Calculated properties

Task: estimate the HSE06 result for gallium incorporated on the hafnium sublattice next to magnesium incorporated on the hafnium sublattice in hafnium zirconium oxide HfZrO$_{4}$ (Pc) (chemically ordered alloy) (remark: the host may rearrange around Ga_Hf–Mg_Hf(+2); the host may rearrange around Ga_Hf(+1); the host may rearrange around Mg_Hf(+1); a lower state of Mg_Hf(+1) may be missing).
Answer: E$_{bind}$ (isolated defects minus complex) for ($\mathrm{Ga_{Hf}}$–$\mathrm{Mg_{Hf}}$)[+2] from $\mathrm{Ga_{Hf}}$[+1] + $\mathrm{Mg_{Hf}}$[+1] 0.91 eV

Q: What does r²SCAN give for beryllium incorporated on the indium sublattice next to a missing phosphorus atom in cubic InP (F-43m)?
A: The E$_{bind}$ (isolated defects minus complex) for ($\mathrm{Be_{In}}$–$\mathrm{v_{P}}$)[+2] from $\mathrm{Be_{In}}$[−1] + $\mathrm{v_{P}}$[+3] is 1.23 eV and the E$_{bind}$ (isolated defects minus complex) for ($\mathrm{Be_{In}}$–$\mathrm{v_{P}}$)[0] from $\mathrm{Be_{In}}$[−1] + $\mathrm{v_{P}}$[+1] is 0.71 eV.

Task: estimate the HSE06 result for P on Si's site next to Sb on Si's site in zinc-blende SiGe (F-43m) (an ordered alloy) (remark: P_Si(+1) can rearrange into a lower defect).
Answer: E$_{bind}$ (isolated defects minus complex) for Fermi energy at the valence band edge -0.28 eV, E$_{bind}$ (isolated defects minus complex) for Fermi energy at mid-gap -0.28 eV, E$_{bind}$ (isolated defects minus complex) for Fermi energy at the conduction band edge -0.13 eV and E$_{bind}$ (isolated defects minus complex) for neutral pair from neutral constituents -0.13 eV

Task: estimate the HSE06 result for magnesium incorporated on the scandium sublattice next to zirconium incorporated on the scandium sublattice in C-type Sc$_{2}$O$_{3}$.
Answer: E$_{bind}$ (isolated defects minus complex) for Fermi energy at mid-gap 0.33 eV, E$_{bind}$ (isolated defects minus complex) for Fermi energy at the conduction band edge -0.09 eV and E$_{bind}$ (isolated defects minus complex) for neutral pair from neutral constituents 4.86 eV

Task: estimate the r²SCAN result for Ga on Zn's site next to Sn on In's site in InGaZnO4 (P2/m) (an ordered alloy).
Answer: E$_{bind}$ (isolated defects minus complex) for ($\mathrm{Ga_{Zn}}$–$\mathrm{Sn_{In}}$)[+2] from $\mathrm{Ga_{Zn}}$[+1] + $\mathrm{Sn_{In}}$[+1] -0.33 eV

Task: estimate the r²SCAN result for calcium incorporated on the yttrium sublattice next to hafnium incorporated on the yttrium sublattice in cubic Y$_{2}$O$_{3}$.
Answer: E$_{bind}$ (isolated defects minus complex) for ($\mathrm{Ca_{Y}}$–$\mathrm{Hf_{Y}}$)[0] from $\mathrm{Ca_{Y}}$[−1] + $\mathrm{Hf_{Y}}$[+1] 0.37 eV and E$_{bind}$ (isolated defects minus complex) for ($\mathrm{Ca_{Y}}$–$\mathrm{Hf_{Y}}$)[−1] from $\mathrm{Ca_{Y}}$[−1] + $\mathrm{Hf_{Y}}$[0] 0.15 eV

Task: estimate the r²SCAN result for carbon incorporated on the oxygen sublattice next to hafnium incorporated on the silicon sublattice in alpha-quartz SiO$_{2}$ (remark: C_O–Hf_Si(-2) has rearranged away from the named sites).
Answer: E$_{bind}$ (isolated defects minus complex) for ($\mathrm{C_{O}}$–$\mathrm{Hf_{Si}}$)[−2] from $\mathrm{C_{O}}$[−2] + $\mathrm{Hf_{Si}}$[0] 1.26 eV

Q: What does HSE06 give for N on O's site next to interstitial H in hexagonal La2O3 (P-3m1) (remark: the host may rearrange around N_O–H_i(+6); N_O–H_i(+6) may not be converged; the host may rearrange around N_O(+7); N_O(+7) may not be converged)?
A: The E$_{bind}$ (isolated defects minus complex) for Fermi level at the host's own trapped hole's level is -1.09 eV.

Task: estimate the r²SCAN result for fluorine incorporated on the sulfur sublattice next to oxygen incorporated on the sulfur sublattice in molybdenite (MoS$_{2}$) (P6$_{3}$/mmc).
Answer: E$_{bind}$ (isolated defects minus complex) for ($\mathrm{F_{S}}$–$\mathrm{O_{S}}$)[+1] from $\mathrm{F_{S}}$[+1] + $\mathrm{O_{S}}$[0] 0.29 eV, E$_{bind}$ (isolated defects minus complex) for ($\mathrm{F_{S}}$–$\mathrm{O_{S}}$)[0] from $\mathrm{F_{S}}$[0] + $\mathrm{O_{S}}$[0] 0.29 eV and E$_{bind}$ (isolated defects minus complex) for ($\mathrm{F_{S}}$–$\mathrm{O_{S}}$)[−1] from $\mathrm{F_{S}}$[−1] + $\mathrm{O_{S}}$[0] 0.23 eV

Q: What does r²SCAN give for a missing silicon atom next to an interstitial oxygen atom in beta-Si$_{3}$N$_{4}$ (remark: v_Si–O_i can rearrange into a lower defect; v_Si can rearrange into a lower defect)?
A: The E$_{bind}$ (isolated defects minus complex) for ($\mathrm{v_{Si}}$–$\mathrm{O_{i}}$)[−3] from $\mathrm{v_{Si}}$[−2] + $\mathrm{O_{i}}$[−1] is 1.08 eV.

Task: estimate the HSE06 result for magnesium incorporated on the indium sublattice next to an interstitial fluorine atom in bixbyite In$_{2}$O$_{3}$ (Ia-3) (remark: Mg_In–F_i(0) can rearrange into a lower defect; Mg_In–F_i can rearrange into a lower defect; the host may rearrange around Mg_In(+1); F_i(+1) can rearrange into a lower defect; F_i can rearrange into a lower defect).
Answer: E$_{bind}$ (isolated defects minus complex) for Fermi level at the host's own trapped hole's level -0.04 eV

Q: What does r²SCAN give for Zn on Al's site next to a vacancy of Al in α-Al2O3 (R-3c) (remark: Zn_Al–v_Al can rearrange into a lower defect; v_Al can rearrange into a lower defect)?
A: The E$_{bind}$ (isolated defects minus complex) for ($\mathrm{Zn_{Al}}$–$\mathrm{v_{Al}}$)[−1] from $\mathrm{Zn_{Al}}$[−1] + $\mathrm{v_{Al}}$[0] is 0.36 eV, the E$_{bind}$ (isolated defects minus complex) for ($\mathrm{Zn_{Al}}$–$\mathrm{v_{Al}}$)[−2] from $\mathrm{Zn_{Al}}$[−1] + $\mathrm{v_{Al}}$[−1] is -0.01 eV and the E$_{bind}$ (isolated defects minus complex) for ($\mathrm{Zn_{Al}}$–$\mathrm{v_{Al}}$)[−3] from $\mathrm{Zn_{Al}}$[−1] + $\mathrm{v_{Al}}$[−2] is -0.33 eV.